Computed values

A free-standing 0.98 nm thick (100) film of PtAl in P213 (8 atomic layers, both faces Al/Pt-terminated and cut 0.92 Å above the next Al/Pt layer, 300 K, current along the more conductive in-plane <100> axis) was studied in PBEsol + non-self-consistent spin-orbit coupling on rescaled r2SCAN geometries (remark: not checked against measurements), where its ballistic electrical conductance per unit width with a rigid -0.2 eV shift of the Fermi level equals 4.11 G₀/nm, its ballistic electrical conductance per unit width with a rigid -0.1 eV shift of the Fermi level equals 4.54 G₀/nm, its ballistic electrical conductance per unit width with a rigid +0.1 eV shift of the Fermi level equals 4.57 G₀/nm and its ballistic electrical conductance per unit width with a rigid +0.2 eV shift of the Fermi level equals 3.77 G₀/nm.

Within rev-vdW-DF2, an adlayer of atomic C on Co/Si-terminated CoSi2(110) (1.21 nm² cell) (remark: not checked against measurements; the surface itself rearranges; lies above a mixture of thinner and denser layers in rev-vdW-DF2) is found to have an integral formation energy per adsorbate at 4.9 nm⁻², CH₄(g)/H₂(g) references of 2.48 eV.

the bimolecular oxidative-addition reaction between Mo(CO)₅(g) and HI(g) producing MoHI(CO)₅(g) was studied in ωB97X-D3(BJ), where its Mo Hirshfeld charge (first reactant) equals 0.27 e, its I–H bond length (reacting bond, second reactant) equals 1.61 Å, its I-H Mayer BO (reacting bond, reactant 2) equals 0.99 and its charge on the iodine centre in the second reactant by Hirshfeld partitioning equals -0.06 e.

an O vacancy with added S near the interface of amorphous Al2O3 on amorphous InGa3Zn2O8 (0.7 Å into the amorphous Al2O3 from interface 1) was studied in HISS (remark: one site in one model; includes a wider rearrangement of the stack; not checked against measurements), where its S binding energy at fixed charge state q = +1 (free-atom reference, positive = bound) equals 3.14 eV.

Within DD-PBE0, interstitial H in amorphous In-Ga-Zn oxide (In:Ga:Zn = 3:2:1) (remark: a learned potential made the glass; not checked against measurements) is found to have an inter-sample SD of the (+1/-1) defect transition level from each charge state's minimum-energy site (non-hydride configurations excluded at q = -1) of 0.14 eV.

Within ωB97M-V//ωB97X-D3(BJ), gaseous Ir(CO)(NO) (name: carbonyl(nitrosyl)iridium) (remark: spin-contaminated) is found to have an Ir 5d component of the MO hosting the attached electron after geometry relaxation of the anion of 35 %, a N 2p component of the MO hosting the attached electron after geometry relaxation of the anion of 29 %, an O 2p component of the MO hosting the attached electron after geometry relaxation of the anion of 17 %, a C 2p component of the MO hosting the attached electron after geometry relaxation of the anion of 12 %, an added-electron orbital character not attributable to occupied free-atom shells (geometry-optimized anion) of 7 % and an RMS orbital radius of the additional electron in the relaxed negative ion of 2.0 Å.

Within DFT (PBEsol), the band of the Si-N stretch of NH2 bonded to Si (mixed with the motion of the slab's own bonds; 3 modes per cell) at the reacting site before the step N-H* + Hf(NEtMe)4 → N-Hf(NEtMe)3* + HNEtMe on β-Si3N4(0001) with 6.0 NH2 and 6.0 NH per nm² (1.5 nm² cell) is found to have a d_avg of the bonds involved in the stretching mode of 1.732 Å.

An O atom (bonded to 1 Ga and 2 Zn; 2.78 Å from the defect) at interstitial H (charge -1; as H on metal; nearest metals In at 1.7 Å, Ga at 2.9 Å, In at 2.9 Å, Ga at 3.4 Å and Ga at 3.5 Å) in low-density a-InGaZnO₄ model with ρ = 5.53 g·cm⁻³ was studied in DFT (r2SCAN) (remark: not checked against measurements; a learned potential made the glass; usually not the lowest form at this charge; includes a lasting rearrangement of the glass; without the cell's charged background, about 0.2 eV higher per unit of positive charge; with the core hole its sign may differ), where its initial-state chemical shift of the O 1s binding energy from its mean in the defect-free film equals 0.06 eV and its initial-state chemical shift of the O 1s XPS binding energy from the same atom's defect-free value equals 0.41 eV.

gaseous AlH3 was studied in ωB97X-D3(BJ), where its molecular dipole moment equals 0.00 D.

The reaction Mo(MeCp)(CO)2(NO) → O* + C8H7MoNO2* (Mo(MeCp)(CO)2(NO) = dicarbonyl(methylcyclopentadienyl)(nitrosyl)molybdenum) at a full inhibitor layer of acetylacetone (enol) (bound by Hacac → C5H7O2* + ½ H2; 3.4 per nm²) on pristine TiN(100) (1.78 nm² surface unit cell, gas-phase pressure of 10 Pa) was studied in transition-state theory on rev-vdW-DF2//r2SCAN+rVV10 (remark: not checked against measurements; with estimated vibrations), where its log10 of the reactive sticking coefficient at 250 °C equals -23.8.

Within hybrid DFT (HSE06), substitutional N at the O site in a-InGaZnO with In:Ga:Zn = 2:1:1 (original O-site coordination: Ga, Zn and In at 1.84, 1.86 and 2.14 Å, respectively) (remark: a learned potential made the glass; not checked against measurements, and a related check on crystals missed; one site in one model; includes a lasting rearrangement of the glass) is found to have a (+/-) defect level above the top of the valence band of 1.87 eV.

Within hybrid DFT (HSE06), magnesium replacing silicon complexed with a vacant oxygen site in alpha-quartz silicon(IV) oxide (charge -1, spin 1/2, about C1 symmetry, nucleus: O with 2 Si at 1.62 Å, 1.62 Å from the atom with the most spin) is found to have a ¹⁷O HFC principal value A_ii (lowest in magnitude) of -74.6 MHz, a ¹⁷O principal hyperfine coupling constant (middle by magnitude) of -75.5 MHz, a largest-magnitude principal value of the ¹⁷O hyperfine tensor of -95.2 MHz and a core contribution to the ¹⁷O Fermi contact term of 3.59 MHz.

the reaction TiI₄* + SiCl₃* → TiI₃* + SiCl₃I* on the Si-terminated C54-TiSi₂(111) surface was studied in harmonic transition-state theory on optB88-vdW//rev-vdW-DF2 (remark: the same calculation in rev-vdW-DF2 missed its lab check on barriers; close to its periodic image, so may depend on the cell's size; only an estimate, as no saddle converged; further bonds break past the saddle), where its log10 of the forward rate constant in site⁻¹ s⁻¹ at 200 °C and unit coverages equals 5.2, its log10 of the forward rate constant in site⁻¹ s⁻¹ at 300 °C and unit coverages equals 6.4, its log10 of the forward rate constant in site⁻¹ s⁻¹ at 400 °C and unit coverages equals 7.3 and its log10 of the reverse reaction rate per site in s⁻¹ at unit coverages and 300 °C equals 10.2.

Within HSE06 (partly with r2SCAN force constants) + T-matrix and Boltzmann transport, indium replacing magnesium in periclase (magnesium monoxide) (charge state +1, free-carrier scattering neglected) (remark: the same calculation in r2SCAN missed its lab check on dopants that give free carriers; the defect's scattering is probably a little low) is found to have a defect concentration giving Δκ_L/κ_L,0 = −10% at 300 K of 2.5e+19 per cm³ and a defect concentration giving Δκ_L/κ_L,0 = −50% at 300 K of 4.2e+20 per cm³.

Within RPBE ΔSCF on r2SCAN+rVV10 geometries, an N atom (bonded to 2 H and C, and to Ru of the surface; donating an H bond to O) of intact adsorbed aniline on Ru(0001) surface with a 1/4 ML p(2×2) oxygen adlayer in hcp hollow sites (coverage = 0.99/nm2) (remark: its lab check passed, but had no case like this) is found to have a N 1s binding energy (referenced to the Fermi level, calibrated to one measured line) of 399.96 eV.

The (0001) intrinsic stacking fault with ...ABABCBCB... stacking in titanium in P6₃/mmc (ε_∥ = +2% (biaxial, in-plane, tension positive)) was studied in DFT (r2SCAN) (remark: rough), where its expansion normal to the fault plane equals 0.06 Å.

Within DFT (r2SCAN), Gd-doped zinc-blende Al₀.₇₅Sc₀.₂₅N (8.33% of cations replaced) (zero stress, one Al₃₂Sc₁₂Gd₄N₄₈ special quasirandom structure (SQS)) (remark: not checked against measurements) is found to have an a-axis length of 4.573 Å.

a pair of neutral Be and Hf atoms in vacuum (energy: CM frame, scattering: classical, potential: repulsive part, state: lowest found) was studied in scalar-relativistic ωB97M-V (remark: not checked against measurements), where its σ_MT(E = 100 eV) equals 2.35 Å², its σ_MT(E = 300 eV) equals 1.31 Å², its σ_MT(E = 1000 eV) equals 0.611 Å² and its σ_MT(E = 3000 eV) equals 0.269 Å².

Within DFT (LDA), La-doped rutile TiO₂ with 4 La replacing Ti and 2 O vacancies per 8 formula units (lowest arrangement found, stress-free, space group Cc, the ideal rutile cell's axes a ≤ b, single domain at 0 K and fixed strain) (remark: the same calculation in r2SCAN+rVV10 missed its lab check; the rutile cell is probably only metastable; the rutile cell is partly reconstructed; undoped rutile TiO2 comes out much too soft) is found to have an ε_r along c between E = −1 and +1 MV/cm of 23.6, a field-induced polarization at 1 MV/cm along c (stiffer field polarity) of 2.00 μC cm⁻², a stored energy density at 1 MV/cm along c (stiffer field polarity) of 1.00 J/cm³, an induced polarization at 1 MV/cm in the softer direction along the c axis of 2.01 μC cm⁻² and an electrostatic energy density stored under a field of 1 MV/cm applied in the softer sense of the c axis of 1.01 J/cm³.

Within PBE0-D3(BJ)//ωB97X-D3(BJ), H⁻ formation from gaseous InHCl₂ by electron-induced ion-pair dissociation, leaving InCl₂⁺ (remark: not checked against measurements) is found to have a reaction threshold energy from thermochemistry at 0 K of 10.27 eV.

interstitial B at the Σ5(310)[001] STGB in CsCl-type RuAl (with 3.55 solute atoms per square nanometre) was studied in PBEsol + Landauer transport (remark: the same calculation in r2SCAN missed its lab check on pure metals' clean boundaries; the solute changed the boundary's structure; may not be converged), where its RA_doped − RA_clean equals -0.35 fΩ m², its RA product equals 1.89 fΩ m², its average probability of electron reflection equals 71.3 % and its Landauer conductance divided by cross-sectional area equals 0.3770 ×10¹⁵ S/m².

Nitrogen replacing oxygen complexed with a vacant oxygen site in monoclinic hafnium(IV) oxide (charge 0, spin 1/2, on the O site with 4 Hf at a mean 2.20 Å and the O site with 3 Hf at a mean 2.08 Å, about C1 symmetry, nucleus: Hf with 5 O at 2.05 to 2.25 Å and 1 N at 2.08 Å, 3.44 Å from the atom with the most spin) was studied in r2SCAN on HSE06 geometries (remark: hardly checked against measurements for such a metal; the orbital term is left out, and may be large; the isotropic part lacks core polarization), where its isotropic hyperfine coupling constant of ¹⁷⁷Hf equals 38.1 MHz and its ¹⁷⁷Hf anisotropic hyperfine parameter b (A∥ = a + 2b) equals 6.91 MHz.

Within RPBE ΔSCF on r2SCAN+rVV10 geometries, a surface Mo atom (bonded to 2 O and 10 Mo, and to O of the adsorbate; 1.1 Å below the adsorbate-free surface's top heavy atom) beside reacted SiMe3(OMe) (split into C3H9Si (on O) and CH3O (on Mo)) on half-monolayer (2×1) phase of O in triply coordinated sites on Mo(110) (coverage = 0.89/nm2) (remark: its lab check passed, but had no case like this; other products may be lower) is found to have a Mo 3d5/2 binding energy (referenced to the Fermi level, calibrated to one measured line) of 228.31 eV and a Mo 3d5/2 binding energy shift relative to the substrate peak of 0.41 eV.

V_O + 2 H near the a-HfO₂/a-InGa₃Zn₂O₈ interface (depth in a-InGa₃Zn₂O₈ = 2.5 Å, relative to interface 1) was studied in hybrid DFT (HSE06) (remark: one site in one model; includes a wider rearrangement of the stack; not checked against measurements), where its binding energy of 2 H relative to free atoms (positive = bound), with the Fermi level at the conduction band minimum of amorphous InGa₃Zn₂O₈ equals 5.69 eV.

the gas-phase reaction Ru(EtCp)(dmpd) + C6H5OH → Ru(OC6H5)(EtCp) + Hdmpd (second reactant: a molecular model of a phenolic hydroxyl; surface modeled: an oxidised carbon mask, or a resist; Hdmpd: 2,4-dimethyl-1,3-pentadiene, dmpd: 2,4-dimethylpentadienyl) was studied in ωB97X-D3(BJ), where its S(TS) − S(separated reactants) at 298 K and 1 bar on the singlet spin surface equals -193.1 J/(mol K) and its ΔE_ZPE (singlet TS minus separated reactants) equals -11.0 kJ mol⁻¹.

Within ωB97M-V/SMD//B3LYP-D4, the first transition state in the aqueous cleavage of the Si-N bond of Si(OPO(OH)2)(OH)2-NHSiH3 (a cluster model of nitride in phosphoric acid) by water (3 further explicit waters, in pure water, associative path; at this point: Si-O forms) is found to have a WBI(Si–N_leaving) of 0.51, an intrinsic atomic orbital partial charge on the central silicon atom of 1.88 e, an IAO charge on the leaving N of -0.95 e and a Wiberg bond order of the Si–O bond being formed of 0.22.

Within HSE06+rVV10 on r2SCAN+rVV10 geometries, one Y atom on free-standing monolayer 1H-MoS2 with a vacancy of one Mo and all its six S neighbours (where it lands, in a periodic sheet of 74 atoms) is found to have a HOMO energy relative to the vacuum level on the atom's side of -6.08 eV and a lowest unoccupied eigenvalue aligned to the electrostatic vacuum potential on the atom's side of -5.09 eV.

Mg-substituted Pbca ZrO₂ (antipolar orthorhombic), Mg/(all cations) = 3.12%, compensating O vacancy site fraction = 1.56% (epitaxially strained to the (001) plane of the polar phase at +2% biaxial strain, in its own lowest-energy orientation, single Zr₃₁MgO₆₃ SQS) was studied in DFT (LDA) (remark: not checked against measurements), where its relative energy (polar Pca2_1 film = 0) equals -21.2 meV per formula unit.

Within ωB97M-V//ωB97X-D3(BJ), gaseous GeCl3(NHMe2) (name: trichloro(dimethylamine)germanium) (remark: not checked against measurements) is found to have an IP_ad of 6.12 eV.

Within hybrid DFT (HSE06), a Ga atom (bonded to 3 N at 1.98 to 2.01 Å and 1 Si at 2.52 Å; 0.0 Å from the defect's centre; 0.5 Å into the GaN from the interface at the Ga face (0001) of GaN) at a Ga dangling bond (backed by three N) (charge -1; 0.5 Å into the GaN from the interface at the Ga face (0001) of GaN) in a stack of GaN capped with Si₃N₄ on its polar surfaces (remark: one small model of the interface; the defect has rebonded away from its first site) is found to have an IAO partial charge on Ga in the ground state of 0.56 e.

Within r2SCAN with semicore states, an O atom (bonded to 1 In and 2 Ga at 1.87 to 2.08 Å) in amorphous In-Ga-Zn oxide (In:Ga:Zn = 1:4:1) (defect-free, quenched sample 2) (remark: such values missed their lab check; a learned potential made the glass) is found to have a ¹⁷O quadrupole coupling constant (C_Q) of 5.61 MHz.

Br atom loss from gaseous SiFClBr to form SiFCl was studied in ωB97M-V//ωB97X-D3(BJ) (remark: not checked against measurements), where its 0 K bond dissociation energy equals 1.83 eV.